Simulation summary

Experiment gives ZrS2 (P-3m1) a density of 3.87 g/cm³ (hexagonal) and a cohesive energy of 5.98 eV per atom (heats of formation). r2SCAN+rVV10 predicts that 1T-zirconium disulfide has a density of 3.76 g/cm³, an energy above competing phases of -55 meV/atom and a cohesive energy of 5.84 eV/atom.
r2SCAN+rVV10 gives Cs7Sc15S24 in P-31m a density of 3.51 g/cm³, a cohesive energy of 5.17 eV/atom and a states at Fermi level of 0.228 per eV per atom.